DFT results

| formula | case | functional | remark | net spin moment of the cell at charge +1 [μB] | max. Hirshfeld spin per atom (Si, q = +1) [μB] |
|---|---|---|---|---|---|
| N on C's site with added H near the interface of nitrided SiO2 on the polar faces of 4H-SiC | 1.4 Å into the 4H-SiC from interface 1, the Si face, (0001), of 4H-SiC against nitrided SiO2 | HSE06 | one site in one model; its depth differs with its charge | 1 | 0.17 |